First-principles data

- Ni$_{5}$Si in P-62m, (10-10) surface, 7.3 Å slab: PBEsol surface energy 2.74 J/m2
- Zr$_{2}$TaFe in P4mm, (110) surface, 8.8 Å slab: PET-OMat-S (machine-learned potential) surface energy 1.56 J/m2
- Pd$_{3}$S$_{2}$ in R32, (10-11) surface, 17.5 Å slab: r2SCAN+SOC (remark: doubtful: it includes the strain energy of another functional's geometry) surface energy 0.61 J/m2
- chromium diarsenide in C2/m, (110) surface, 8.8 Å slab: r2SCAN (remark: doubtful) surface energy 0.97 J/m2